Simulation summary

According to HSE06, neutral O$_\text{i}$ in Ti$_{2}$SiAs$_{3}$ (P$\bar{4}$m2, tetragonal) (relative to the pure elements, supercell of 24 atoms) (remark: doubtful: it includes the strain energy of another functional's geometry) has a formation energy E$_{f}$ of -1.5 eV.

According to PET-OMat-S (machine-learned potential), VRu$_{4}$Ge$_{3}$ (I4/mmm, tetragonal) has a Hill-averaged shear modulus G$_{H}$ of 72.98 GPa, an isotropic Young's modulus in the Voigt–Reuss–Hill (VRH) scheme of 196.5 GPa, an elastic stiffness c11 of 308.2 GPa, an elastic stiffness c12 of 177.9 GPa, an elastic stiffness c13 of 148.9 GPa and an elastic stiffness c33 of 345.4 GPa.

At the BLYP+U level, neutral V$_\text{Te}$ (site 2 of 5) in Zn$_{6}$STe$_{5}$ (Pm, monoclinic) (24-atom host supercell) shows a calculated largest gap near E$_{F}$ of 0.865 eV and a calculated highest occupied to lowest unoccupied eigenvalue gap of 0.865 eV.

According to r²SCAN+rVV10, a (0 0 1) slab of GeO$_{2}$ (C2/m, monoclinic) (thickness t = 19.6 Å) (remark: doubtful: the cell isn't fully relaxed) has a valence band maximum below the vacuum level of 8.7 eV.